compound, system, functional, remark, acid ionization constant (pK_a) at 25 °C
acid dissociation [TiO(C4H6O6)(H2O)4]²⁺ ⇌ [Ti(C4H5O6)(OH)2(H2O)2]⁺ + H2O + H⁺ in water, "ligand, in any protonation state: L-tartrate", r²SCAN-D4/SMD//B3LYP-D4 with no outer waters and a literature proton hydration energy, the same calculation in ωB97M-V/SMD missed its lab check; the method's mean absolute error on like measurements is 4.0 log units, -8.8